First-principles data

Within rev-vdW-DF2, Ru(hfac)2(CO)2 adsorbed on Ru(0001) precovered with 0.6 hfac per nm² (1.59 nm² cell, hfac: hexafluoroacetylacetonate) (remark: an adsorbed state may be short-lived) is found to have a Bader net charge Q_ads of -1.70 e, a ΔWF on adsorption of 0.14 eV and a largest harmonic frequency of the adsorbed species of 3054 cm^-1.
Within rev-vdW-DF2, AlH(CH3) adsorbed on Al-terminated RuAl(100) precovered with 13.0 F per nm² (1.07 nm² cell) (remark: a bond is so stretched that an adsorbate may be little more than its pieces; the layer rearranges into a higher form than its reference, and a lower one may exist) is found to have a Bader net charge Q_ads of 1.37 e, a ΔWF on adsorption of -1.14 eV and a largest harmonic frequency of the adsorbed species of 3026 cm^-1.
CH₂OH* on Ir(100) was studied in rev-vdW-DF2 (remark: some starts fell apart, so it may be short-lived), where its Bader net charge Q_ads equals -0.05 e, its adsorbate-induced work function change, one adsorbate per 1.19 nm² equals -0.48 eV and its largest harmonic frequency of the adsorbed species equals 3455 cm^-1.
InMe3 adsorbed on GaAs(100)-(2×2), ending in As-S pairs (coverage 0.78 per nm², intact) was studied in r2SCAN+rVV10 (remark: at best metastable, as a reacted form is lower in r2SCAN+rVV10), where its sum of the net atomic Bader charges over the adsorbate equals -0.08 e and its VL shift upon adsorption equals 0.06 eV.
Within rev-vdW-DF2, Ti(CH₂) adsorbed on the TiSi₂ (131) facet terminated by silicon and titanium (C54 structure, a axis shortest, c axis longest) is found to have a Bader net charge Q_ads of -0.11 e, an adsorbate-induced work function change, one adsorbate per 1.11 nm² of -0.52 eV and a largest harmonic frequency of the adsorbed species of 2983 cm^-1.
SiH₂I adsorbed on Si-terminated NiSi₂(111) precovered with 6.1 I per nm² (1.15 nm² of surface per periodic cell) was studied in rev-vdW-DF2, where its Bader net charge Q_ads equals 0.07 e, its ΔWF on adsorption equals -0.23 eV and its largest harmonic frequency of the adsorbed species equals 2208 cm^-1.
Within rev-vdW-DF2, BH₃ on the (211) surface of rhodium precovered with 5.6 chlorine atoms per nm² (1.07 nm² of surface per periodic cell) is found to have a Bader net charge Q_ads of -0.07 e, a ΔWF on adsorption of -0.22 eV and a largest harmonic frequency of the adsorbed species of 1702 cm^-1.
Within rev-vdW-DF2, atomic H adsorbed on Al-terminated γ-TiAl(110) precovered with 6.6 H per nm² (1.37 nm² of surface per periodic cell) (remark: the layer has a lower arrangement that the search missed) is found to have a Bader net charge Q_ads of -0.82 e, a ΔWF on adsorption of -0.05 eV and a largest harmonic frequency of the adsorbed species of 1194 cm^-1.
Within rev-vdW-DF2, NH₂ adsorbed on the mixed aluminum/nickel-terminated (110) face of NiAl already covered with 6.4 NH species per square nanometer (0.94 nm² of surface per periodic cell) is found to have a Bader net charge Q_ads of -0.69 e, a ΔWF on adsorption of -0.23 eV and a largest harmonic frequency of the adsorbed species of 3424 cm^-1.
BCl₃ adsorbed on α-cristobalite SiO₂(101) with 4.9 Si-H per nm² (molecularly adsorbed at 0.61 per nm²) was studied in r2SCAN+rVV10, where its sum of the net atomic Bader charges over the adsorbate equals 0.00 e and its VL shift upon adsorption equals 0.00 eV.
Within r2SCAN+rVV10, Ru(EtCp)2 adsorbed on hydroxylated hexagonal La2O3(0001), with 10.0 OH per nm² (molecularly adsorbed at 0.83 per nm²) (remark: one of several forms of this termination; the surface is metastable, as it has a lower form) is found to have a sum of the net atomic Bader charges over the adsorbate of -0.01 e and a VL shift upon adsorption of -0.23 eV.
CO₂* on Si-terminated tetragonal MoSi₂(112) with O* preadsorbed at 7.3 nm⁻² (1.24 nm² of surface per periodic cell) was studied in rev-vdW-DF2 (remark: the surface itself rearranges; the layer rearranges into a lower form than its reference; the layer has a lower arrangement that the search missed; may include a further rebuilding of the surface), where its Bader net charge Q_ads equals -1.55 e and its ΔWF on adsorption equals 0.29 eV.